DFT results

1. Rb$_{3}$Hg$_{2}$MnCl$_{9}$ [P$\bar{3}$m1]: r2SCAN+U+rVV10 enthalpy of formation -1.6 eV/atom